TlBC4N4 (I41/a): theory against experiment

Density: calculated: DFT-r2SCAN 2.98 g/cm³; r²SCAN+rVV10 3.14 g/cm³ | experiment: 2.895 g/cm³ (tetragonal, calculated from X-ray cell)